First-principles data

Within RPBE, diffusion of the pair of substitutional Ti and a vacancy on Al sites along the Σ3 (111)[1-10] symmetric tilt grain boundary in CsCl-type RhAl (remark: not checked against measurements) is found to have an activation energy for migration along [1-10] of 2.42 eV, an activation energy for migration along [11-2] of 2.42 eV, a lowest-direction migration energy relative to bulk of -0.20 eV and a migration barrier in the easiest direction minus the bulk's, plus the segregation energy of -1.18 eV. The point defect W_{Mg} in tetragonal ZnMgSe2 (#115) (ordered alloy) was studied in r²SCAN+rVV10 (remark: the spin is unsure), where its no. of unpaired electrons for defect charge +3 equals 1 and its no. of unpaired electrons for defect charge +2 equals 2. Within rev-vdW-DF2, the band of the skeletal bend at Si bonded to three F and Ir (mixed with the Ir-Si stretch of Si bonded to three F and Ir; the higher in wavenumber of 2 such; one mode per cell) at the reacting site before the step F* + SiF3* → SiF4 (earlier: SiF4 dissociates at its bond to F) on Ir(111) (clean) (slab model with a cell area of 1.0 nm²) (remark: such values missed their lab check in r2SCAN+rVV10) is found to have a harmonic vibrational frequency of 435 cm⁻¹. the dissociation of adsorbed CCHCHCHCHC into adsorbed CCHCHCCHC and H on the Al/Ru-terminated RuAl(110) surface was studied in RPBE//rev-vdW-DF2 (remark: not checked against measurements), where its ΔE of reaction with adsorbates at infinite separation equals 0.22 eV. a Ga vacancy near the Si3N4 interface on both polar faces of Al0.25Ga0.75N (site 3.2 Å inside Al0.25Ga0.75N from interface 1, where the metal face (0001) of Al0.25Ga0.75N meets Si3N4, with 4 N nearest neighbours) was studied in TASK (remark: one site in one model; one charge is only metastable; the defect moves or rebonds away from this site; includes a wider rearrangement of the stack; a broken-symmetry spin state; the same calculation in HSE06 missed its lab check), where its thermodynamic charge-state transition energy (+2/+1) from the valence band top of Al0.25Ga0.75N equals -0.21 eV. Within r²SCAN+rVV10, MgCp2 adsorbed on hydroxylated β-Ga2O3(010), with 5.8 terminal OH and 5.8 bridging OH per nm² (molecular adsorption, coverage 0.73 nm⁻²) (remark: partly dissociated, with a bond stretched by over 18%) is found to have an E_def(surface) of 1.30 eV, an adsorbate strain energy (distortion/interaction analysis) of 2.95 eV, an interaction energy of the deformed adsorbate and surface of -5.95 eV and a nonlocal correlation contribution to the adsorption energy (dispersion) of -0.70 eV. W_Zn-doped Zn2SnO4 (P4122) at 6.25% site fraction, 1.5×10²¹ W/cm³ (neutral dopant in a periodic supercell, site coordinated by 6 O, undoped r2SCAN lattice parameters, site symmetry 2, without SOC) was studied in TASK on r²SCAN geometries (remark: not checked against measurements; one dopant per cell can't show mixed charge states), where its number of free electrons donated by each dopant atom equals 1. Interstitial Cl in cubic Sc2O3 (Ia-3) (in the lowest form on its migration path) was studied in PBEsol (remark: a rival form or path lies close; not checked against measurements), where its defect relaxation volume in charge state +1 at E_F = E_VBM equals 19.0 Å³ and its relaxation volume of the defect with charge +1, electron chemical potential at the CBM equals 20.0 Å³. The point defect Li_{Al} in hexagonal AlTi2N (#194) was studied in r2SCAN, where its μ(Li) equals 0 μ_B, its relaxation volume ΔV_rel equals 2.7 Å³, its closest Li-Ti contact equals 2.85 Å and its closest Li-Al contact equals 2.93 Å. Within HSE06, missing O atom with H added, near the boundary of amorphous SiO2 on amorphous InGaZnO4 (depth in a-SiO2 = 1.5 Å, relative to interface 2) (remark: one site in one model; includes a wider rearrangement of the stack; an unsure charge correction; the passivant doesn't stay bonded at the defect; not checked against measurements) is found to have a ΔE of the passivation reaction with H2 molecules as reference, E_F = midgap of a-InGaZnO4 (ΔE < 0 exothermic) of -2.07 eV. The removal of one surface atom as SiCl4(g) on initially bare 4H-SiC(11-20) after adsorption of 7.5 HCl per nm² (in-plane supercell area: 1.07 nm2) was studied in RPBE//r²SCAN+rVV10 (remark: not checked against measurements; an upper bound), where its E_rem, lowest value among the sites found, any ligands sourced from the surface equals 6.65 eV. Within HSE06 ΔSCF on r²SCAN+rVV10 geometries, an I atom (in H2ISi; bonded to Si, and to Cu of the surface) of reacted SiH2I2 (split into H2ISi (on Cu and O) and I (on Cu)) on clean Cu2O(111) (surface coverage 0.81 nm⁻²) (remark: its lab check passed, but had no case like this; another termination may be more stable; the surface is metastable, as it has a lower form; includes a rearrangement of the slab; other products may be lower) is found to have an I 3d5/2 binding energy (referenced to the vacuum level of the adsorbate-free surface, calibrated to one measured line) of 625.84 eV. the reaction Mo(CH2CHCH2)Cp(CO)2* → Mo(cyclo[CCHCHCHCH])(CH2CHCH2)(CO)2* + H* on Mo(321) precovered with 10.8 O per nm² (periodic surface cell of 1.67 square nanometres) was studied in r²SCAN+rVV10//rev-vdW-DF2 (remark: the same calculation in rev-vdW-DF2 missed its lab check on clean surfaces' barriers; an adsorbed state may be short-lived; it may split as it lands; the barrier may be far too high, as the path may not begin at the reactant's lowest pose), where its activation energy (E_a) relative to the adsorbed reactant state equals 0.84 eV. Within r²SCAN+rVV10, the etch step HBr(g) → Br (on 1 Ta) + H (on 1 N) (HBr splitting its H-Br bond, starting over Ta and N) on bare cubic TaN(100), distorted (in-plane supercell area: 1.54 nm2) (remark: its electronic state is in doubt; the ideal slab's distortion is peculiar to this cell) is found to have a difference in zero-point vibrational energy between the product and the separated reactants of 0.18 eV. Within PBEsol ΔSCF on r²SCAN+rVV10 geometries, a surface Al atom (bonded to 5 O; 1.4 Å below the adsorbate-free surface's top heavy atom) beside intact adsorbed WOCl4 on hydroxylated α-Al2O3(0001), with 15.3 bridging OH per nm² (coverage 0.73 per nm²) (remark: its lab check passed, but had no case like this; its calibration, in a metal, may not carry over; a bond of the surface opens) is found to have an Al 2p3/2 binding energy (referenced to the vacuum level of the adsorbate-free surface, calibrated to one measured line) of 77.74 eV. an extra Co atom in amorphous Ge2As3Se5 (charge +1, mean over cells) was studied in HSE06 on r²SCAN geometries (remark: not checked against measurements; a learned potential made the glass; the guest binds to a flaw of the glass in some cells), where its E_m (10 Å, from lowest-energy site) equals 1.11 eV. Within HSE06 on r²SCAN+rVV10 geometries, an unsupported 6-cation-layer (010) slab cleaved from ferroelectric o-HfO2 (Pca21) (bulk P along [001], HCl surface density of 1 per 26 Å² on each of the two faces) (remark: not checked against measurements; the bare film is only metastable) is found to have a [E(slab + n HCl) − E(bare slab) − n E(HCl)]/n of -1.926 eV. Within LAK ΔSCF on r²SCAN geometries, an In atom (neighbours O at 2.09, 2.12, 2.15, 2.24, 2.28 and 2.30 Å; nearest metal Ga at 3.01 Å) in amorphous multicomponent oxide with In, Ga and Zn cations in a mole ratio of 3:2:1 (quenched structure 4, no defects) (remark: not checked against measurements; a learned potential made the glass) is found to have a ΔBE(In 3d) relative to the In mean in the defect-free film of -0.17 eV. The point defect Ga_{Al} in cubic Al4Sb3As (#215) (ordered alloy) was studied in DD-RSH-CAM, where its only thermodynamically stable charge state equals 0.00 e. Within PBEsol on r²SCAN+rVV10 geometries, an unsupported 6-cation-layer (001) slab cleaved from ferroelectric o-ZrO2 (Pca21) (polarization along c, 1×2 surface cell, positive and negative polar surfaces bearing 2 OH⁻ and 2 H⁺ respectively, Ca-doped (1 on Zr sites, with 1 O vacancy, per 53 Å² cell), dopants in the surface cation layer on the negative side) (remark: not checked against measurements; includes a lasting rearrangement of the host) is found to have an incorporation energy per Ca dopant from rocksalt CaO, with monoclinic ZrO2 as by-product of -0.880 eV per Ca. Se-site-doped 2H-WSe2 (P63/mmc) with an atomic ratio C/(Se + C) of 2.08% (6.7×10²⁰ cm⁻³) (bulk layered material, ordered neutral dopants, lattice constants fixed at pristine r2SCAN+rVV10 values, SOC neglected) was studied in TASK on r²SCAN+rVV10 geometries (remark: not checked against measurements), where its band velocity relative to the undoped band's, corrected for the dopant array's band folding, valence band, at the level one hole per dopant would reach equals 0.70, its surviving spectral weight of the unfolded band (VB, at the energy for 1 hole/dopant) equals 81 %, its C share of the valence band at the Fermi level for one hole per dopant equals 1.3 % and its replaced-atom fraction of the undoped host valence band at the level that one hole per dopant would reach equals 0.5 %. gaseous Cr(CO)4(CNMe) (name: tetracarbonyl(methyl isocyanide)chromium) was studied in B2GP-PLYP-D3(BJ)//ωB97X-D3(BJ) (remark: not checked against measurements; the double hybrid and the other functionals disagree; spin-contaminated), where its electron affinity (vertical) equals 0.24 eV. A free-standing 0.45 nm thick (101) film of tetragonal HfAl3 (#139) (Al3Ti-type (D022), 5 atomic planes, Al termination on both sides, truncated 0.90 Å above the next Al layer, 300 K, transport direction [010]) was studied in r2SCAN (remark: not checked against measurements), where its ballistic conductance per unit width equals 4.56 G₀/nm, its ballistic conductance per unit cross-sectional area equals 0.790 ×10¹⁵ S/m², its bulk-normalized ballistic conductance per area equals 1.51 and its conductivity normalised by its bulk value at the same constant τ equals 1.29. Within r2SCAN, an O atom (of a hydroxyl; neighbours Zn at 2.00 Å (which has 4 O), Ga at 2.14 Å (5 O), In at 2.46 Å (6 O); H at 0.970 Å; 0.97 Å from the defect) at interstitial H (charge -1; as a hydroxyl; nearest metals Zn at 2.7 Å, Ga at 2.7 Å, Ga at 2.9 Å, In at 2.9 Å and Ga at 3.2 Å) in amorphous In-Ga-Zn oxide (In:Ga:Zn = 1:3:2) (remark: such values missed their lab check; a learned potential made the glass; metals trap two of the electrons, and in HSE06 such forms are almost never as stable as charge +1) is found to have a C_Q(¹⁷O) of -6.41 MHz and a quadrupole asymmetry parameter η of 0.30. a shorted capacitor of polar (Pca21) HfO2 (001) between Ni-ended NiSi2(001) electrodes (8 cation planes thick, fluorite-type NiSi2 strained to fit the film, abrupt single-domain model, polarization counted from cubic fluorite) was studied in r²SCAN+rVV10 (remark: not checked against measurements; the electrode is strained by up to 6.7%), where its E_⊥ in the film (normal to the film plane, negative if opposing P) equals 2.8 MV/cm. A Zn atom (neighbours O at 1.88, 1.93, 2.01 and 2.25 Å; nearest metal Ga at 2.84 Å; 2.48 Å from the defect) at interstitial H (charge +1; as a hydroxyl; nearest metals Ga at 2.3 Å, Zn at 2.4 Å, Zn at 2.5 Å, Ga at 2.7 Å and Ga at 2.8 Å) in amorphous Ga-Zn-O with Ga:Zn = 1:1 was studied in r²SCAN ΔSCF (remark: not checked against measurements; a learned potential made the glass; without the cell's charged background, about 0.2 eV higher per unit of positive charge), where its ΔBE(Zn 2p) relative to the Zn mean in the defect-free film equals 0.70 eV. Within r2SCAN, a Zn atom (bonded to 4 O; 3.19 Å from the defect) at an O vacancy holding one H (charge -1; as H on metal; the missing O was bonded to 1 In and 3 Zn; nearest metals Zn at 1.3 Å, In at 2.0 Å, Zn at 2.1 Å, Zn at 2.3 Å and Zn at 3.1 Å) in amorphous In-Zn-O with In:Zn = 1:3 (remark: such values missed their lab check; a learned potential made the glass; it may ionize in a larger cell; metals trap two of the electrons, and in HSE06 such forms are almost never as stable as charge +1) is found to have a ⁶⁷Zn quadrupole coupling C_Q (eQV_zz/h) of 27.2 MHz and a quadrupole asymmetry parameter η of 0.24. Within r²SCAN+rVV10, Si-doped polar orthorhombic Hf0.25Zr0.75O2 (Pca2₁) with Si on 3.12% of cation sites (σ = 0, single SQS configuration, Zr24Hf7SiO64) is found to have a Z*(Si), mean of 4.40 e, a Z*(Zr), mean of 5.34 e, a Z*(Hf), mean of 5.27 e and a Z*(O), mean of -2.65 e. Within HISS, the (S_{O}–Vac_{O}) defect complex in zinc monoxide (spin-polarized, total moment 1 μB at charge state +1 and 0 μB at charge state 0) (remark: one charge is never the lowest (negative U); such barriers missed their lab check, and real ones can be far lower) is found to have a classical electron capture barrier at charge +1 from the configuration coordinate diagram of 0.01 eV, a Marcus electron-capture barrier, q = +1 of 0.01 eV, a classical h⁺ capture barrier (CCD curve crossing, q_initial = 0) of 0.22 eV and a Marcus hole-capture barrier, q = 0 of 0.15 eV. An O atom (bonded to 1 In, 2 Ga and 1 Zn; 2.94 Å from the defect) at interstitial H (charge +1; as a hydroxyl; nearest metals In at 2.6 Å, Ga at 2.6 Å, In at 2.7 Å, In at 3.1 Å and In at 3.2 Å) in amorphous In-Ga-Zn oxide (In:Ga:Zn = 2:1:3) was studied in r2SCAN (remark: not checked against measurements; a learned potential made the glass; includes a lasting rearrangement of the glass; without the cell's charged background, about 0.2 eV higher per unit of positive charge; with the core hole its sign may differ), where its initial-state oxygen 1s core-electron binding energy minus its mean value in the film without defects equals 0.35 eV and its initial-state O 1s core-level binding energy shift relative to the same atom in the defect-free structure equals -0.06 eV. An O atom (bonded to 2 Ga and 1 Zn at 1.84 to 1.95 Å) (the higher in coupling of 2 such) in amorphous Ga-Zn-O with Ga:Zn = 1:2 (quenched structure 4, no defects) was studied in r2SCAN (remark: such values missed their lab check; a learned potential made the glass), where its C_Q(¹⁷O) equals 6.28 MHz and its quadrupole asymmetry parameter η equals 0.48. Within r2SCAN, an AlGaSSe2 monolayer of the α-In2Se3 structure type, stacked Se-Al-S-Ga-Se upward from the bottom (geometry optimized from a polar guess, CN 4 metal at the bottom and CN 6 metal at the top) (remark: not checked against measurements; the polar form is unstable; another form is lower than the polar one) is found to have a calculated band gap E_g of 1.75 eV.